Computed values

* orthorhombic MnFePd<sub>2</sub>PtNi<sub>3</sub> (Pmmm, no. 47): r²SCAN (remark: doubtful: it includes the strain energy of another functional's geometry) mixing enthalpy with respect to Pmmm MnFePt<sub>3</sub>Ni<sub>3</sub> and Pmmm MnFePd<sub>3</sub>Ni<sub>3</sub> 9.220 meV atom⁻¹